First-principles data

a-InGaZnO (In:Ga:Zn = 3:1:1), H atom (of a hydroxyl; nearest O at 0.999 and 1.60 Å; its O has Zn at 1.91 Å (which has 5 O), In at 2.15 Å (6 O), In at 2.59 Å (6 O)) at interstitial H (charge -1; as a hydroxyl; nearest metals Zn at 2.3 Å, In at 2.4 Å, In at 2.5 Å, In at 3.0 Å and In at 3.2 Å) by DFT (r2SCAN) (remark: such values missed their lab check, which had only other elements; a learned potential made the glass; it may ionize in a larger cell; metals trap two of the electrons, and in HSE06 such forms are almost never as stable as charge +1) → ²H QCC (C_Q) 0.189 MHz, quadrupolar asymmetry 0.08
a-InGaZnO (In:Ga:Zn = 5:1:6), H atom (neighbours In at 1.79 Å (which has 4 O); nearest O at 2.47 and 2.52 Å) at an O vacancy with one H 2.7 Å away (charge -1; as H on metal; the missing O was bonded to 2 In and 2 Zn; the metals nearest to the vacant site are In at 1.7 Å, Zn at 1.9 Å, In at 2.0 Å, Zn at 2.7 Å and Ga at 3.6 Å) by HSE06 on r2SCAN geometries (remark: such values missed their lab check, which had only other elements; a learned potential made the glass; it may ionize in a larger cell; metals trap two of the electrons, and in HSE06 such forms are almost never as stable as charge +1) → ²H QCC (C_Q) 0.044 MHz, quadrupolar asymmetry 0.13
a-InGaZnO (In:Ga:Zn = 1:3:6), H atom (of a hydroxyl; nearest O at 0.989 and 1.76 Å; its O has Zn at 2.02 Å (which has 4 O), Zn at 2.08 Å (4 O), In at 2.46 Å (5 O)) at interstitial H (charge +1; as a hydroxyl; nearest metals Zn at 2.2 Å, Zn at 2.4 Å, Ga at 2.4 Å, In at 2.7 Å and Zn at 2.8 Å) by DFT (r2SCAN) (remark: such values missed their lab check, which had only other elements; a learned potential made the glass) → ²H QCC (C_Q) 0.224 MHz, quadrupolar asymmetry 0.04
amorphous In-Zn-O with In:Zn = 1:1, H atom (of a hydroxyl; nearest O at 1.009 and 1.64 Å; its O has In at 2.11 Å (which has 5 O), In at 2.28 Å (5 O), In at 2.36 Å (5 O)) at an O vacancy holding two H (charge +2; as one H on metal and a hydroxyl; the missing O was bonded to 3 In; nearest metals In at 1.9 Å, In at 2.3 Å, In at 2.7 Å, Zn at 3.3 Å and Zn at 3.4 Å) by HSE06 on r2SCAN geometries (remark: such values missed their lab check, which had only other elements; a learned potential made the glass; includes a lasting rearrangement of the glass) → ²H QCC (C_Q) 0.179 MHz, quadrupolar asymmetry 0.12
a-InGaZnO (In:Ga:Zn = 2:1:3), H atom (neighbours Ga at 1.65 Å (which has 4 O), In at 2.16 Å (5 O); nearest O at 2.73 and 2.73 Å) at an O vacancy holding one H (charge +1; as H on metal; the missing O was bonded to 2 In, 1 Ga and 1 Zn; nearest metals Ga at 1.7 Å, In at 2.2 Å, In at 2.5 Å, Zn at 2.5 Å and Ga at 3.2 Å) by HSE06 on r2SCAN geometries (remark: such values missed their lab check, which had only other elements; a learned potential made the glass) → ²H QCC (C_Q) 0.061 MHz, quadrupolar asymmetry 0.30
amorphous In-Ga oxide (In:Ga = 2:1), H atom (neighbours Ga at 1.59 Å (which has 3 O); nearest O at 2.61 and 2.66 Å) at an O vacancy holding two H (charge +2; as one H on metal and a hydroxyl; the missing O was bonded to 1 In and 2 Ga; nearest metals Ga at 2.0 Å, Ga at 2.1 Å, In at 2.4 Å, In at 3.0 Å and Ga at 3.7 Å) by HSE06 on r2SCAN geometries (remark: such values missed their lab check, which had only other elements; a learned potential made the glass) → ²H QCC (C_Q) 0.072 MHz, quadrupolar asymmetry 0.16
a-InGaZnO (In:Ga:Zn = 2:1:2), H atom (of a hydroxyl; nearest O at 0.979 and 1.86 Å; its O has In at 2.07 Å (which has 6 O), In at 2.17 Å (5 O)) at interstitial H (charge +1; as a hydroxyl; nearest metals In at 2.5 Å, In at 2.5 Å, In at 2.7 Å, Zn at 3.0 Å and In at 3.3 Å) by HSE06 on r2SCAN geometries (remark: such values missed their lab check, which had only other elements; a learned potential made the glass) → ²H QCC (C_Q) 0.250 MHz, quadrupolar asymmetry 0.05
amorphous Ga-Zn-O with Ga:Zn = 2:1, H atom (neighbours Ga at 1.60 Å (which has 3 O), Ga at 1.94 Å (4 O); nearest O at 2.40 and 2.60 Å) at an O vacancy with two H 3.4 and 5.8 Å away (charge +2; as one H on metal and a hydroxyl; the missing O was bonded to 2 Ga and 1 Zn; the metals nearest to the vacant site are Ga at 1.7 Å, Ga at 2.0 Å, Zn at 2.2 Å, Ga at 3.3 Å and Zn at 3.4 Å) by HSE06 on r2SCAN geometries (remark: such values missed their lab check, which had only other elements; a learned potential made the glass; includes a lasting rearrangement of the glass) → ²H QCC (C_Q) 0.065 MHz, quadrupolar asymmetry 0.36
amorphous Ga-Zn-O with Ga:Zn = 5:1, H atom (neighbours Ga at 1.62 Å (which has 4 O); nearest O at 2.43 and 2.50 Å) at interstitial H (charge -1; as H on metal; nearest metals Ga at 1.6 Å, Ga at 2.3 Å, Ga at 2.8 Å, Ga at 2.9 Å and Zn at 3.0 Å) by DFT (r2SCAN) (remark: such values missed their lab check, which had only other elements; a learned potential made the glass; usually not the lowest form at this charge) → ²H QCC (C_Q) 0.065 MHz, quadrupolar asymmetry 0.07
a-InGaZnO (In:Ga:Zn = 1:4:1), H atom (neighbours Ga at 1.59 Å (which has 4 O); nearest O at 2.52 and 2.62 Å) at an O vacancy holding one H (charge +1; as H on metal; the missing O was bonded to 1 In and 2 Ga; nearest metals Ga at 2.0 Å, In at 2.1 Å, Ga at 2.2 Å, Ga at 3.1 Å and In at 3.6 Å) by HSE06 on r2SCAN geometries (remark: such values missed their lab check, which had only other elements; a learned potential made the glass) → ²H QCC (C_Q) 0.072 MHz, quadrupolar asymmetry 0.08
a-InGaZnO4 cooled at a rate of 3 × 10¹² K/s, H atom (neighbours In at 1.79 Å (which has 3 O), Ga at 1.95 Å (4 O); nearest O at 2.27 and 2.58 Å) at an O vacancy with one H 2.9 Å away (charge -1; as H on metal; the missing O was bonded to 3 In; the metals nearest to the vacant site are In at 1.9 Å, In at 1.9 Å, In at 2.0 Å, Zn at 2.9 Å and Ga at 3.5 Å) by DFT (r2SCAN) (remark: such values missed their lab check, which had only other elements; a learned potential made the glass; metals trap two of the electrons, and in HSE06 such forms are almost never as stable as charge +1; includes a lasting rearrangement of the glass) → ²H QCC (C_Q) 0.052 MHz, quadrupolar asymmetry 0.33
amorphous In-Zn oxide (In:Zn = 5:1), H atom (neighbours Zn at 1.62 Å (which has 3 O), In at 1.90 Å (5 O); nearest O at 2.72 and 2.77 Å) at an O vacancy holding one H (charge +1; as H on metal; the missing O was bonded to 2 In and 1 Zn; nearest metals Zn at 1.9 Å, In at 2.2 Å, In at 2.6 Å, Zn at 2.7 Å and In at 3.3 Å) by HSE06 on r2SCAN geometries (remark: such values missed their lab check, which had only other elements; a learned potential made the glass; includes a lasting rearrangement of the glass) → ²H QCC (C_Q) 0.069 MHz, quadrupolar asymmetry 0.37